Simulation summary

Compound  Symmetry  Case  Method  Result
Pb4CuSe2Te3  I4mm, #107  -  r2SCAN+rVV10  density of states N(E) averaged over approximately E_F ± 0.2 eV 0.459 states/eV per atom
MgTaCu4  F-43m  +1.5% biaxial strain in the (001) plane  r2SCAN meta-GGA  density of states N(E) averaged over approximately E_F ± 0.2 eV 0.637 states/eV per atom; strain energy E_s 3.797 meV atom⁻¹; mean in-plane stress (negative in compression) 3.064 GPa
Co3GaAl2In  C2/m, #12  (001)-plane biaxial strain: -4.5%, cell clamped out of plane  r2SCAN meta-GGA  density of states N(E) averaged over approximately E_F ± 0.2 eV 0.367 states/eV per atom; degree of spin polarisation around E_F 24.18 %; highest spin magnetic moment among all atomic sites 0.488 Bohr magnetons
WCo3Si5  I-4m2, #119  (001) plane strained biaxially by +0.8%  MS-B86bl  density of states N(E) averaged over approximately E_F ± 0.2 eV 0.277 states/eV per atom
Y4PdCu2Zn  R-3m  -  DFT (PBEsol)  density of states N(E) averaged over approximately E_F ± 0.2 eV 0.612 states/eV per atom; Voigt–Reuss–Hill shear modulus 36.94 GPa; E_Hill 96.11 GPa; C11 130.6 GPa; C12 57.33 GPa; C13 53.40 GPa
TaNb7  I4/mmm  -  DFT (PBEsol)  density of states N(E) averaged over approximately E_F ± 0.2 eV 1.482 states/eV per atom; Voigt–Reuss–Hill shear modulus 35.08 GPa; E_Hill 99.03 GPa; C11 230.4 GPa; C12 186.2 GPa; C13 143.0 GPa
SrHgAs  P-6m2, #187  in the SrAuAs lattice  HSE06 hybrid DFT  density of states N(E) averaged over approximately E_F ± 0.2 eV 0.464 states/eV per atom; mean magnitude of the group velocity on the Fermi surface 6.294 10⁵ m/s; C11 74.85 GPa; C12 108.5 GPa; C13 37.57 GPa; C33 75.89 GPa
InGa3N3Sb  Cm, #8  in the InAl3N3Sb lattice  HSE12s  density of states N(E) averaged over approximately E_F ± 0.2 eV 0.168 states/eV per atom
Hf3Ni4  I4/mmm, #139  in the Ti3Ni4 lattice  DFT (PBEsol)  density of states N(E) averaged over approximately E_F ± 0.2 eV 0.660 states/eV per atom
InB4P3As2  R3m, #160  -  rev-vdW-DF2  density of states N(E) averaged over approximately E_F ± 0.2 eV 0.188 states/eV per atom
ZrGa  Cmcm, #63  in the ZrSi lattice  HISS  density of states N(E) averaged over approximately E_F ± 0.2 eV 0.396 states/eV per atom; mean magnitude of the group velocity on the Fermi surface 6.023 10⁵ m/s
Zr2Pt6B  Fm-3m, #225  -  TPSS  density of states N(E) averaged over approximately E_F ± 0.2 eV 1.126 states/eV per atom
Pt3SeS3Te2  P3m1  -  vdW-DF3-opt2  density of states N(E) averaged over approximately E_F ± 0.2 eV 0.288 states/eV per atom
NbRu5Al4  P4/mmm, #123  pressure: 6 GPa  MS-B86bl  density of states N(E) averaged over approximately E_F ± 0.2 eV 0.589 states/eV per atom
VNbWRu3  P4mm, #99  (001) plane strained biaxially by -1.6%  DFT (PBEsol)  density of states N(E) averaged over approximately E_F ± 0.2 eV 0.990 states/eV per atom; strain energy E_s 6.360 meV atom⁻¹; mean in-plane stress (negative in compression) -3.674 GPa
Cu2NiSn  P4/nmm, #129  in the Ag2NiSn lattice  r2SCAN meta-GGA  density of states N(E) averaged over approximately E_F ± 0.2 eV 0.521 states/eV per atom
ordered EuZnGe0.5Sn0.5  P-6m2, #187  -  PBEsol+SOC  density of states N(E) averaged over approximately E_F ± 0.2 eV 1.505 states/eV per atom; highest spin magnetic moment among all atomic sites 6.498 Bohr magnetons; largest absolute orbital contribution to an atom's magnetic moment 0.384 Bohr magnetons
FeNi2Ga  P4/mmm, #123  -  HISS  density of states N(E) averaged over approximately E_F ± 0.2 eV 0.208 states/eV per atom; degree of spin polarisation around E_F 11.91 %; highest spin magnetic moment among all atomic sites 3.241 Bohr magnetons
L21 AuAgZn2  -  -  WC  density of states N(E) averaged over approximately E_F ± 0.2 eV 0.240 states/eV per atom; mean magnitude of the group velocity on the Fermi surface 14.21 10⁵ m/s
ordered GaTe0.5S0.5  P4/mmm, #123  -  r2SCAN meta-GGA  density of states N(E) averaged over approximately E_F ± 0.2 eV 0.326 states/eV per atom; mean magnitude of the group velocity on the Fermi surface 9.317 10⁵ m/s
Hf4ZrBN4  I4/m  -  vdW-DF2  density of states N(E) averaged over approximately E_F ± 0.2 eV 0.265 states/eV per atom
V8Cd  I4/mmm, #139  -  SCAN+rVV10  density of states N(E) averaged over approximately E_F ± 0.2 eV 1.238 states/eV per atom
CaCo2Pb2  I4/mmm, #139  -  MS0  density of states N(E) averaged over approximately E_F ± 0.2 eV 0.367 states/eV per atom
W2NbAl5  I4/mmm, #139  in the Ti2NbAl5 lattice  optB88-vdW  density of states N(E) averaged over approximately E_F ± 0.2 eV 0.642 states/eV per atom
Sc5IrGa2  I4/mmm  on the lattice of Ti5IrGa2  DFT (PBEsol)  density of states N(E) averaged over approximately E_F ± 0.2 eV 0.981 states/eV per atom; Voigt–Reuss–Hill shear modulus 31.89 GPa; E_Hill 89.70 GPa; C11 314.6 GPa; C12 100.1 GPa; C13 183.9 GPa
Nb4GaC2  R-3m, #166  [11-20] axis strained uniaxially by -2%  HSE06 hybrid DFT  density of states N(E) averaged over approximately E_F ± 0.2 eV 0.367 states/eV per atom
Pb2CdNSb  P4/mmm  -  SCAN  density of states N(E) averaged over approximately E_F ± 0.2 eV 0.250 states/eV per atom
HfNbS3Te  P3m1, #156  [1-100] axis strained uniaxially by -1.5%  rev-vdW-DF2  density of states N(E) averaged over approximately E_F ± 0.2 eV 0.592 states/eV per atom; strain energy E_s 1.233 meV atom⁻¹; uniaxial tensile stress (negative in compression) -1.258 GPa
Cu2InSn  Cmmm, #65  -  LDA (VWN)  density of states N(E) averaged over approximately E_F ± 0.2 eV 0.339 states/eV per atom; mean magnitude of the group velocity on the Fermi surface 10.60 10⁵ m/s
Hf3NbCu4  P4/mmm, #123  -  DFT-LDA  density of states N(E) averaged over approximately E_F ± 0.2 eV 1.136 states/eV per atom
Ta4VMn5  P4/mmm, #123  (001) plane strained biaxially by -1%  optB88-vdW  density of states N(E) averaged over approximately E_F ± 0.2 eV 0.292 states/eV per atom
W2MoCo3  Pmm2, #25  (010)-plane biaxial strain: +2.4%, cell clamped out of plane  DFT (PBEsol)  density of states N(E) averaged over approximately E_F ± 0.2 eV 1.201 states/eV per atom; strain energy E_s 26.78 meV atom⁻¹; mean in-plane stress (negative in compression) 13.12 GPa